Task: estimate the LDA result for RhClIBr [C2] (remark: doubtful: it includes the strain energy of another functional's geometry).
Answer: ΔE_mix vs. C2/m RhClI2 and C2/m RhClBr2 5.388 meV/atom